First-principles data

When non-crystalline HfMgAlOx (Hf:Mg:Al = 64:30:6) is calculated with r2SCAN with HSE06's shift (remark: a learned potential made the glass), the calculated E_Tauc is 5.63 eV and the optical constant n at 633 nm is 1.973.

We ran r2SCAN with HSE06's shift on non-crystalline SiTiAlOx (Si:Ti:Al = 70:21:9) (remark: a learned potential made the glass) and found that its calculated E_Tauc is 4.68 eV and its optical constant n at 633 nm is 1.599.

We ran r2SCAN with HSE06's shift on amorphous Hf61Al29Si10 oxide (remark: a learned potential made the glass) and found that its calculated E_Tauc is 5.62 eV and its optical constant n at 633 nm is 1.945.

When amorphous Hf72Pb20Ti8 oxide is calculated with r2SCAN with HSE06's shift (remark: a learned potential made the glass), the calculated E_Tauc is 3.95 eV and the optical constant n at 633 nm is 2.147.

We ran r2SCAN with HSE06's shift on non-crystalline titanium zirconium oxide (Zr/(Ti+Zr) = 0.5) (remark: a learned potential made the glass) and found that its calculated E_Tauc is 4.26 eV and its optical constant n at 633 nm is 2.304.

We ran r2SCAN with HSE06's shift on non-crystalline Al-Si-Zr-O-N (cation ratio Al:Si:Zr = 50:45:5, N/(N+O) = 0.33) (remark: a learned potential made the glass) and found that its calculated E_Tauc is 4.43 eV and its optical constant n at 633 nm is 1.779.

We ran r2SCAN with HSE06's shift on amorphous In92W8 oxide (remark: a learned potential made the glass) and found that its calculated E_Tauc is 2.60 eV and its optical constant n at 633 nm is 2.150.

When non-crystalline ZrHfNbOx (Zr:Hf:Nb = 57:33:10) is calculated with r2SCAN with HSE06's shift (remark: a learned potential made the glass), the calculated E_Tauc is 4.67 eV and the optical constant n at 633 nm is 2.145.

We ran r2SCAN with HSE06's shift on non-crystalline SiBNaOx (Si:B:Na = 61:29:10) (remark: a learned potential made the glass) and found that its calculated E_Tauc is 7.38 eV and its optical constant n at 633 nm is 1.470.

We ran r2SCAN with HSE06's shift on non-crystalline As–Sb–Te–S (5 at.% As, 25 at.% Sb, 45 at.% Te and 25 at.% S) (remark: a learned potential made the glass; this method failed a lab check: Tauc gap, between like materials) and found that its calculated E_Tauc is 0.785 eV.

When non-crystalline Al-Ba-Si-O-N (cation ratio Al:Ba:Si = 43:39:18, N/(N+O) = 0.34) is calculated with r2SCAN with HSE06's shift (remark: a learned potential made the glass), the calculated E_Tauc is 3.65 eV and the optical constant n at 633 nm is 1.879.

When non-crystalline TiGeTaOx (Ti:Ge:Ta = 61:30:9) is calculated with r2SCAN with HSE06's shift (remark: a learned potential made the glass), the calculated E_Tauc is 4.19 eV and the optical constant n at 633 nm is 2.155.

We ran r2SCAN with HSE06's shift on non-crystalline TiNbSiOx (Ti:Nb:Si = 67:18:15) (remark: a learned potential made the glass) and found that its calculated E_Tauc is 4.11 eV and its optical constant n at 633 nm is 2.225.

When non-crystalline Ge–Se–S (26 at.% Ge, 57 at.% Se and 17 at.% S) is calculated with r2SCAN with HSE06's shift (remark: a learned potential made the glass; this method failed a lab check: Tauc gap, between like materials), the calculated E_Tauc is 1.77 eV.

We ran r2SCAN with HSE06's shift on non-crystalline AlSiPOx (Al:Si:P = 64:31:5) (remark: a learned potential made the glass) and found that its calculated E_Tauc is 6.17 eV and its optical constant n at 633 nm is 1.582.

We ran r2SCAN with HSE06's shift on non-crystalline BGeCaSiOx (B:Ge:Ca:Si = 44:24:21:11) (remark: a learned potential made the glass) and found that its calculated E_Tauc is 5.41 eV and its optical constant n at 633 nm is 1.617.

When non-crystalline ZrLaHfOx (Zr:La:Hf = 48:37:15) is calculated with r2SCAN with HSE06's shift (remark: a learned potential made the glass), the calculated E_Tauc is 5.24 eV and the optical constant n at 633 nm is 2.108.

When amorphous Si80Al20 oxynitride with 74% N is calculated with r2SCAN with HSE06's shift (remark: a learned potential made the glass), the calculated E_Tauc is 4.81 eV and the optical constant n at 633 nm is 1.916.

We ran r2SCAN with HSE06's shift on non-crystalline TaZrSiOx (Ta:Zr:Si = 82:10:8) (remark: a learned potential made the glass) and found that its calculated E_Tauc is 4.79 eV and its optical constant n at 633 nm is 2.046.

When non-crystalline LaHfYOx (La:Hf:Y = 50:45:5) is calculated with r2SCAN with HSE06's shift (remark: a learned potential made the glass), the calculated E_Tauc is 5.34 eV and the optical constant n at 633 nm is 2.056.

When non-crystalline LaTiSiOx (La:Ti:Si = 60:29:11) is calculated with r2SCAN with HSE06's shift (remark: a learned potential made the glass), the calculated E_Tauc is 4.76 eV and the optical constant n at 633 nm is 2.065.

We ran r2SCAN with HSE06's shift on amorphous Hf66Ta29Al5 oxide (remark: a learned potential made the glass) and found that its calculated E_Tauc is 4.94 eV and its optical constant n at 633 nm is 2.100.

We ran r2SCAN with HSE06's shift on non-crystalline Si-Al-Y-O-N (cation ratio Si:Al:Y = 61:33:6, N/(N+O) = 0.28) (remark: a learned potential made the glass) and found that its calculated E_Tauc is 5.19 eV and its optical constant n at 633 nm is 1.724.

We ran r2SCAN with HSE06's shift on non-crystalline TaHfLaOx (Ta:Hf:La = 60:22:18) (remark: a learned potential made the glass) and found that its calculated E_Tauc is 4.88 eV and its optical constant n at 633 nm is 2.084.

When non-crystalline TiZrPbOx (Ti:Zr:Pb = 57:23:20) is calculated with r2SCAN with HSE06's shift (remark: a learned potential made the glass), the calculated E_Tauc is 3.84 eV and the optical constant n at 633 nm is 2.334.

When non-crystalline AlZrOx (Al:Zr = 85:15) is calculated with r2SCAN with HSE06's shift (remark: a learned potential made the glass), the calculated E_Tauc is 5.57 eV and the optical constant n at 633 nm is 1.789.

When non-crystalline NbHfOx (Nb:Hf = 81:19) is calculated with r2SCAN with HSE06's shift (remark: a learned potential made the glass), the calculated E_Tauc is 4.23 eV.

We ran r2SCAN with HSE06's shift on amorphous Ta67Ba33 oxide (remark: a learned potential made the glass) and found that its calculated E_Tauc is 4.98 eV and its optical constant n at 633 nm is 1.939.

When amorphous La56Sr44 oxide is calculated with r2SCAN with HSE06's shift (remark: a learned potential made the glass), the calculated E_Tauc is 4.41 eV and the optical constant n at 633 nm is 1.965.

When non-crystalline SiNaOx (Si:Na = 79:21) is calculated with r2SCAN with HSE06's shift (remark: a learned potential made the glass), the calculated E_Tauc is 6.65 eV and the optical constant n at 633 nm is 1.483.

When non-crystalline Ge–As–Se–S (27 at.% Ge, 23 at.% As, 44 at.% Se and 6 at.% S) is calculated with r2SCAN with HSE06's shift (remark: a learned potential made the glass; this method failed a lab check: Tauc gap, between like materials), the calculated E_Tauc is 1.35 eV.

When non-crystalline AlTaLaOx (Al:Ta:La = 59:34:7) is calculated with r2SCAN with HSE06's shift (remark: a learned potential made the glass), the calculated E_Tauc is 5.06 eV and the optical constant n at 633 nm is 1.844.